First-principles data

compound & space group & case & functional & result \\
\hline
ordered Hf$_{0.5}$Zr$_{0.5}$Ge$_{0.5}$Si$_{0.5}$O$_4$ & #3 & 2 + 2 superlattice & r²SCAN & average distance between Hf and its 8 nearest neighbours 2.189 Å; average distance between Zr and its 8 nearest neighbours 2.209 Å \\
Hf$_2$NbNiSi$_4$ & #6 & - & GGA-PBE & average distance between Hf and its 8 nearest neighbours 2.799 Å \\